At the r²SCAN+rVV10 shifted to the HSE06 gap level, Rb3UNp2Se6 (C2/m) shows a calculated offset of the absorption onset above the band gap of 0.17 eV, a threshold energy for direct absorption of 10 per micrometer of 1.44 eV, an α at 589 nm (direct transitions only) of 11 per μm and a photovoltaic efficiency limit of a 0.5 μm film from direct optical transitions of 25.1 %. According to r2SCAN, OsCsF8 (P4/nmm, tetragonal) has an energy above the ground-state hull of 0.0 meV per atom, an E_coh per atom of 3.69 eV per atom, a D_calc of 5.01 g/cm^3 and an E_form (SOC) of -2.102 eV per atom. According to r2SCAN, ordered Sr0.25Ca0.75F2 (Pm-3m, cubic) has an asymmetry parameter η of the F EFG tensor of 0.00. At the r2SCAN level, Ca2Cu5Ga4 (Fmmm) shows a Cu–Ga nearest-neighbor distance of 2.43 Å and a Ca–Ga nearest-neighbor distance of 3.05 Å. According to r2SCAN, ScY3La4S8 (R-3m, rhombohedral) has a real relative permittivity (n² − k²) at 633 nm of -4.2 and an Im(ε) at 633 nm of 2.2. According to r2SCAN, SnMn2Zr2 (Cmmm, orthorhombic) has a Zr 4d PDOS at EF (states/eV/Zr atom) of 0.94, a Mn 3d PDOS at EF (states/eV/Mn atom) of 0.52, a Sn 5s PDOS at EF (states/eV/Sn atom) of 0.050 and a Sn 5p PDOS at EF (states/eV/Sn atom) of 0.23. According to r2SCAN, Nb3Ta8 (C2/m, monoclinic) has a ⟨V_Bader⟩(Ta) of 18.4 Å^3 and a ⟨V_Bader⟩(Nb) of 17.0 Å^3. At the r2SCAN level, Zn2La2N3 (C2/m, monoclinic) shows an occupation n_2p per N atom of 4.2 and a DOS-weighted average of E − EF over occupied N 2p states of -2.47 eV.